DFT results

a collision-limit estimate on PBE0-D3(BJ) run on gas-phase reaction Ru(Me-amd)3 → Ru(Me-amd)2 + Me-amd, Me-amd: N,N'-dimethylacetamidinato (remark: not checked against measurements) finished: log10 of an upper bound on the high-pressure rate constant in s⁻¹ at 200 °C = -8.3, log10 of an upper bound on the high-pressure rate constant in s⁻¹ at 300 °C = -3.1, log10 of an upper bound on the high-pressure rate constant in s⁻¹ at 400 °C = 0.6
PBEsol on r²SCAN geometries run on hexagonal TaSi2 (space group #180), Ga incorporated on the Si sublattice (Ga_Si) (remark: not checked against measurements) finished: heat of solution of gallium (references: bulk Ga and bulk Si) = 0.45 eV
r²SCAN run on amorphous 3:1:1 indium-gallium-zinc oxide, O atom (bonded to 1 In, 1 Ga and 1 Zn; 3.38 Å from the defect) at an O vacancy holding one H (charge -1; as H on metal; the missing O was bonded to 2 In and 1 Ga; nearest metals In at 2.0 Å, Ga at 2.2 Å, In at 2.3 Å, In at 3.4 Å and Ga at 3.6 Å) (remark: not checked against measurements; a learned potential made the glass; metals trap two of the electrons, and in HSE06 such forms are almost never as stable as charge +1; without the cell's charged background, about 0.2 eV higher per unit of positive charge; with the core hole its sign may differ) finished: O 1s BE shift (initial state only) vs. mean O BE of the defect-free film = 0.02 eV, initial-state oxygen 1s core-electron binding energy minus that of the same atom without the defect = 0.00 eV
rev-vdW-DF2 run on α-cristobalite SiO2(101) with 4.9 single silanols per nm², band of the O-H stretch of OH bonded to Si (one mode per cell) at the reacting site after the step Ta-O-H* + HfCl4 → Ta-O-HfCl3* + HCl (earlier: TaCl5 binds at O-H and loses Cl as HCl, then H2O replaces the grafted group's Cl with OH, releasing HCl (four times)), 1.6 nm² cell (remark: the product may have lower forms) finished: bond length averaged over the stretching bonds = 0.974 Å
rev-vdW-DF2 run on CHCHCCCHCHCCH* → CHCCHCHCC* + C2H2* on Rh(100) (remark: this method missed its lab check) finished: forward barrier E_a,fwd, referenced to the adsorbed reactant = 1.02 eV
dielectric-dependent r²SCAN hybrid on r²SCAN geometries run on hexagonal GaN (space group #186), Be_i at a pure-edge threading dislocation with b = 1/3⟨11-20⟩, Burgers vector 1/3⟨11-20⟩, line along [0001], glide plane (1-100), core structure: 5/7 ring, one defect per 10.4 Å of line (remark: the same calculation in r2SCAN missed its lab check in Si) finished: binding energy of the defect to the dislocation, positive for attraction, Fermi level 51% of the way from VBM to CBM, charge state 0 at the core vs +2 in the bulk = 4.24 eV
r²SCAN with HSE06 band edges run on monoclinic ordered Sc0.125Al0.875N (space group #8), Mo interstitial defect (Mo_i), ordered phase of the alloy (remark: a lower state may be missing; less sure for a partly filled d or f shell; a charge may not be stable; the host's gap may be too narrow) finished: transition level ε(-/3-) measured from the VBM = 5.21 eV, transition level ε(-/3-) measured down from the CBM = 0.14 eV
HSE run on wurtzite AlN (space group P63mc), Ti on Al's site next to interstitial H, charge -2, spin 1, about Cs symmetry, nucleus: H with 1 Ti at 1.76 Å and 2 Al at 1.78 Å, part of the defect, 1.76 Å from the atom with the most spin finished: isotropic component of the ¹H hyperfine tensor = -17.1 MHz, ¹H dipolar hyperfine coupling T (A∥ = a_iso + 2T) = 9.40 MHz, N↑ − N↓ in the atom's Voronoi cell = 0.101 electrons, PAW-sphere s spin population of the atom = -0.008 electrons, integrated p spin density inside the atomic PAW sphere = 0.003 electrons
PBEsol on r²SCAN geometries run on orthorhombic RhSi (space group #62), vacancy-mediated Y diffusion, substitutional on the Rh site, paired with a Rh vacancy, b < a < c setting (remark: not checked against measurements; an upper bound; activation energies built on it missed their lab check) finished: E_m along [010] = 2.56 eV, upper bound on the barrier to 3D long-range migration, E_m = 3.00 eV
r²SCAN with HSE06 band edges + a hydrogenic model with r²SCAN's band mass run on zinc-blende CdS, Li interstitial defect (Li_i) (remark: a lower state may be missing) finished: transition level ε(+/0) measured from the VBM = 2.08 eV, transition level ε(+/0) measured down from the CBM = 0.03 eV [observed: CdS (P63mc): defect level below the conduction band 28.6 meV, or 0.0286 eV (for Li, donor, interstitial), defect level below the conduction band 0.028 eV (for Li, donor, interstitial Li)]
optB86b-vdW on r²SCAN geometries run on Ru2Al3 (space group I4/mmm), Ca migration by the vacancy mechanism, on Al's site, paired with a vacancy of Al (remark: the same calculation in r2SCAN missed its lab check; an upper bound) finished: activation energy of diffusion at a fixed vacancy concentration = 0.98 eV
GGA-PBEsol run on alpha-quartz GeO2, Sn interstitial defect (Sn_i), at the lowest point of the migration energy curve (remark: not checked against measurements) finished: defect relaxation volume in charge state +2 at E_F = E_VBM = 27.8 Å^3, relaxation volume in charge state +2 with the Fermi level at the conduction band minimum = 37.8 Å^3
harmonic transition-state theory on RPBE//rev-vdW-DF2 run on the reaction SiH3CH3* → SiH2CH3* + H* on Ru/Si-terminated CsCl-type RuSi(110) precovered with 2.1 tmm per nm², 0.97 nm² cell, tmm: trimethylenemethane finished: log₁₀(k_−1/s⁻¹), reverse step, per site with θ = 1 for each reacting adsorbate, T = 300 °C = 6.6, log10 of the probability of reaction per impinging gas molecule at 300 °C, provided the layer does not block it = -3.6
r²SCAN+rVV10 run on bare Cu(100), surface Cu atom (bonded to 8 Cu, and to S of the adsorbate; 0.1 Å above the adsorbate-free surface's top heavy atom; one of 2 alike) beside intact adsorbed EtSH, coverage 0.99 per nm² finished: shortest Cu–Cu bond length = 2.47 Å, longest Cu–Cu bond = 2.68 Å, surface–adsorbate Cu–S bond length = 2.30 Å
r²SCAN molecular dynamics run on β-Si3N4(0001) with 6.0 F and 6.0 NH per nm², one impact of a neutral 50 eV Ar atom, incident along the normal, on a line that passes 0.15 Å from H 0.7 Å above the top and 0.52 Å from N 0.2 Å below the top, slab at 0 K, depths below the host's highest atom, negative above it (remark: one trajectory, not a mean) finished: E_kin,slab(t = 0.8 fs) = 0.00 eV, E_kin,slab(t = 5 fs) = 0.00 eV, E_kin,slab(t = 9.2 fs) = 0.02 eV, E_kin,slab(t = 13.5 fs) = 1.22 eV, E_kin,slab(t = 16.7 fs) = 6.08 eV, E_kin,slab(t = 18.3 fs) = 7.41 eV
r²SCAN+rVV10 run on Co(0001) with 1.2 F/nm² on the terrace, etch step *Co + *F → CoF(g) (the Co is an adatom, and takes F from the terrace), in-plane supercell area: 0.84 nm2 (remark: the open-shell product is less sure) finished: zero-point correction to the reaction energy to the separated products = -0.04 eV